First-principles data

SevenNet-l3i5 (machine-learned potential) predicts that RbUO3 (space group Pm-3m) has a lowest zone-centre optic mode frequency (negative when imaginary) of 98.53 cm⁻¹.

PET-OMat-S (machine-learned potential) predicts that CsPCl6 (space group No. 216) has a lowest zone-centre optic mode frequency (negative when imaginary) of 36.86 cm⁻¹.

DFT-PBEsol gives BaSrCu2S2F2 (space group No. 99) a lowest zone-centre optic mode frequency (negative when imaginary) of 66.11 cm⁻¹.

PET-OMat-S (machine-learned potential) gives SrPb5Te6 (space group No. 12) a lowest zone-centre optic mode frequency (negative when imaginary) of 19.46 cm⁻¹.